Computed values

Task: estimate the the study of doping limits (r2SCAN+rVV10, against HSE06's band edges) result for Zn2P2Se6 (zinc phosphorus triselenide) (C2/m).
Answer: n-type doping limit below the conduction-band bottom 1.14 eV and p-type doping limit above the valence-band top 0.00 eV

Q: What does r²SCAN give for a dilute V impurity in ordered Sn0.25Ge0.75 (P-4m2)?
A: The heat of solution of V is 1.36 eV, the heat of solution of V at saturation is 2.04 eV and the change of volume by one atom of V is 2.0 Å³.

Q: What does r2SCAN+rVV10 give for Ag2AsCuTe4 (I-4)?
A: The formation energy is 0.00 eV/atom.

Q: What does r²SCAN give for a (100)-oriented LiPd2Tl surface (I4/mmm)?
A: The surface energy is 0.96 J/m2.

Task: estimate the the study of a defect in DD-RSH-CAM (with r2SCAN+rVV10's lattice and size correction) result for a Zn interstitial in CuC2N3 (copper(I) dicyanamide) (Cmcm).
Answer: defect's donor level by DD-RSH-CAM, below the conduction-band bottom 1.84 eV, defect's acceptor level by DD-RSH-CAM, above the valence-band top 4.70 eV and defect's deepest level by DD-RSH-CAM, from the nearer band edge 1.87 eV

Q: What does r2SCAN, from the Fermi surface give for Heusler AlCo2V?
A: The mean plasma frequency is 2.73 eV.

Task: estimate the r2SCAN+rVV10 result for HgSnAs2 (I-42d) (face: (1 0 2)).
Answer: share of the equilibrium shape on {102} 0.0 %

Q: What does the study of adsorption in HSE06+D4 (starting from r2SCAN's structures) give for a (010)-oriented As3BrMn2O6 surface (P2/c)?
A: The adsorption energy of CO by HSE06+D4 is -0.08 eV.

Task: estimate the r²SCAN result for MgPdSm (P-62m).
Answer: shear modulus 20 GPa and Young's modulus 56 GPa

Task: estimate the DD-r2SCANH with spin-orbit coupling result for BiCd2O2(AsO4) (Cmc21).
Answer: calculated band gap 4.65 eV

Task: estimate the PET-MAD, on structures that it relaxed and DFT didn't result for a (31-1)-oriented C3Nb2Zr2 surface (C2/m) (remark: on (31−1), with the saddle 0.65 eV below the gas).
Answer: barrier to splitting gaseous H2O by a learned potential, which relaxed the structures 0.00 eV

Task: estimate the r2SCAN+rVV10 result for a neutral Ca vacancy in Ca4OSn2 (I41/amd) (Ca-rich conditions).
Answer: formation energy 1.62 eV

Q: What does an optimally tuned hybrid (PBE-based) give for AgCuCdSiS4 (I-4)?
A: The tuned share of exact exchange at short range is 28.3 % and the spread of the Wannier function that it's tuned on is 2.15 Å².

Q: What does r²SCAN give for the (210) surface of TiMoGe (Pnma)?
A: The work function is 4.50 eV.

Task: estimate the r2SCAN+rVV10 result for BiSc4Se3 (Pmmm).
Answer: elongation of the equilibrium shape 1.01, flatness of the equilibrium shape 1.02, share of the equilibrium shape on its main form of face 62 %, mean surface energy of the equilibrium shape 0.559 J/m², formation energy of a 5 nm particle -1.433 eV per atom and sphericity of the equilibrium shape 0.82

Q: What does r²SCAN give for an O interstitial in Ni3Si4 (R-3m) (remark: with the framework broken)?
A: The binding energy of one added O atom is 1.52 eV.

Q: What does r2SCAN+rVV10 give for As2Sc5Se (Pnma)?
A: The density is 4.85 g/cm³, the energy above competing phases is 24 meV/atom, the cohesive energy is 5.03 eV/atom and the states at Fermi level is 0.64 per eV per atom.

Task: estimate the r²SCAN result for S4Te2Zr3 (P-3m1).
Answer: calculated band gap 0.00 eV

Task: estimate the r²SCAN result for a C interstitial in HfPd6Ta (P4/mmm).
Answer: binding energy of one added C atom -1.06 eV, volume that one added C atom takes up 8.5 Å³ and change of the cell's net moment with one C atom added 0.00 μB

Task: estimate the r2SCAN+U result for AlNiO8W2 (P1).
Answer: density 7.79 g/cm³ and energy above competing phases 48 meV/atom

Task: estimate the r²SCAN result for Nb2O14Ti5 (P42/mnm).
Answer: shear modulus 107 GPa and Young's modulus 276 GPa

Task: estimate the r2SCAN+U result for a neutral O vacancy in NiTa2O6 (P42/mnm) (O-rich).
Answer: formation energy 6.43 eV

Task: estimate the r²SCAN result for Y3Ni6Ga2 (Im-3m).
Answer: shear modulus 57 GPa and Young's modulus 146 GPa

Task: estimate the r²SCAN result for a neutral O vacancy in Ge2O6Zr (P-31m).
Answer: change of the net moment by a vacancy 0.00 μB